Au2CuSn (R3m), -1.5% biaxial strain in the (10-10) plane / GGA-PBEsol / lowest optical phonon at the zone centre (negative if imaginary) 72.87 cm⁻¹
Co₂SnY (Fm-3m, No. 225) / GGA-PBEsol / lowest optical phonon at the zone centre (negative if imaginary) 157.2 cm⁻¹
AlAsIn₂P₂ (Cm, No. 8), at 1 GPa / SevenNet-0+D3(BJ) (machine-learned potential) / lowest optical phonon at the zone centre (negative if imaginary) 42.95 cm⁻¹
MgS₃Se₃Zn₅ (P3m1, No. 156) / GGA-PBEsol / lowest optical phonon at the zone centre (negative if imaginary) 30.69 cm⁻¹ / mean electronic relative permittivity 6.244 / long-wavelength refractive index (mean over directions) 2.499 / birefringence (extraordinary less ordinary index) -0.021
PbSn₄Te₅ (R-3m, No. 166) / r2SCAN meta-GGA / lowest optical phonon at the zone centre (negative if imaginary) -42.25 cm⁻¹
AlMo₂Ti (Ama2, No. 40) / PET-MAD-S 1.6 (machine-learned potential) / lowest optical phonon at the zone centre (negative if imaginary) 147.7 cm⁻¹
AuInNi (F-43m, No. 216), on the lattice of AuAgIn / DFT-LDA / lowest optical phonon at the zone centre (negative if imaginary) 93.33 cm⁻¹
As₆Hf₄PbSn (I-42m, No. 121), +0.8% biaxial strain in the (100) plane / SevenNet-l3i5 (machine-learned potential) / lowest optical phonon at the zone centre (negative if imaginary) 27.00 cm⁻¹
Ag₂BeSe₄Ti (I-4, No. 82), at 3 GPa / GGA-PBEsol / lowest optical phonon at the zone centre (negative if imaginary) 11.71 cm⁻¹ / mean electronic relative permittivity 10.74 / long-wavelength refractive index (mean over directions) 3.278
Ag₂CaMg₂ (I4/mmm, No. 139), +2% biaxial strain in the (100) plane / N12 / lowest optical phonon at the zone centre (negative if imaginary) 75.37 cm⁻¹
AsBrSe (P2₁/m, No. 11) / rVV10 / lowest optical phonon at the zone centre (negative if imaginary) 62.61 cm⁻¹
AlCoNbNi (F-43m, No. 216), -1% uniaxial strain along [111] / SevenNet-l3i5 (machine-learned potential) / lowest optical phonon at the zone centre (negative if imaginary) 40.26 cm⁻¹
B₄TiY (P6/mmm, No. 191) / GGA-PBEsol / lowest optical phonon at the zone centre (negative if imaginary) 225.0 cm⁻¹ / resistivity from phonons at 300 K (in the basal plane) 6.691 μΩ cm / resistivity from phonons at 300 K (along c) 10.84 μΩ cm / electron-phonon coupling constant λ 0.252 / electrons' mean free path at 300 K 15.94 nm
TiV2S4Se2 (P-3m1), on the lattice of TiSn2S4Se2 / r2SCAN+rVV10 / lowest optical phonon at the zone centre (negative if imaginary) -192.4 cm⁻¹
GeP2 (Pa-3), at 16 GPa / DFT-LDA / lowest optical phonon at the zone centre (negative if imaginary) 94.40 cm⁻¹
Au₂S₄SiZn (Pmn2₁, No. 31), -1.2% biaxial strain in the (001) plane / PET-OMAD-S+D3(BJ) (machine-learned potential) / lowest optical phonon at the zone centre (negative if imaginary) 21.15 cm⁻¹
GaRu₃Ti₂ (P4/mmm, No. 123) / HSE06 hybrid DFT / lowest optical phonon at the zone centre (negative if imaginary) 119.2 cm⁻¹
Ge₂La₂NbTi (P-4m2, No. 115), -1% biaxial strain in the (001) plane / GGA-PBEsol / lowest optical phonon at the zone centre (negative if imaginary) 75.28 cm⁻¹
Be₃HgTe₄ (P-43m, No. 215) / GFN1-xTB (tight binding) / lowest optical phonon at the zone centre (negative if imaginary) 80.73 cm⁻¹
Nb₃VW₂ (P4/mmm, No. 123) / GGA-PBEsol / lowest optical phonon at the zone centre (negative if imaginary) 68.24 cm⁻¹
S₂SnTe₂Zr (P3m1, No. 156), +0.75% uniaxial strain along [11-20] / rVV10 / lowest optical phonon at the zone centre (negative if imaginary) 21.03 cm⁻¹
ordered Cd₀.₅Hg₀.₅Se (Cm, No. 8) / r2SCAN meta-GGA / lowest optical phonon at the zone centre (negative if imaginary) 19.18 cm⁻¹
AuC₂Cs (P4/mmm, No. 123) / GGA-PBEsol / lowest optical phonon at the zone centre (negative if imaginary) 17.02 cm⁻¹
Mg3YAu4 (P4/mmm) / GGA-PBEsol / lowest optical phonon at the zone centre (negative if imaginary) 27.51 cm⁻¹
Ga₃NPSb (P3m1, No. 156), +1.5% shear strain between [0001] and [11-20] / PET-OMat-S (machine-learned potential) / lowest optical phonon at the zone centre (negative if imaginary) 44.66 cm⁻¹
AgNiPdSn (I-4m2, No. 119) / GGA-PBEsol / lowest optical phonon at the zone centre (negative if imaginary) 125.3 cm⁻¹
Pd₅Sn (C2/m, No. 12), +3% biaxial strain in the (010) plane / PET-OMat-S (machine-learned potential) / lowest optical phonon at the zone centre (negative if imaginary) 92.95 cm⁻¹
CdCl₂O₂Sn₂ (C2/m, No. 12) / r2SCAN+rVV10 / lowest optical phonon at the zone centre (negative if imaginary) 57.81 cm⁻¹
SrCu2Sn2 (C2/m), -1% uniaxial strain along [001] / GGA-PBEsol / lowest optical phonon at the zone centre (negative if imaginary) 92.14 cm⁻¹
CoFe₂Ir₆ (P-31m, No. 162), +1.5% biaxial strain in the (0001) plane / r2SCAN meta-GGA / lowest optical phonon at the zone centre (negative if imaginary) 80.17 cm⁻¹
Al₂Cu₄HfZn (P4/mmm, No. 123) / HSE06 hybrid DFT / lowest optical phonon at the zone centre (negative if imaginary) 72.71 cm⁻¹
yuanjiangite (AuSn), -1% uniaxial strain along [0001] / GAM / lowest optical phonon at the zone centre (negative if imaginary) 48.89 cm⁻¹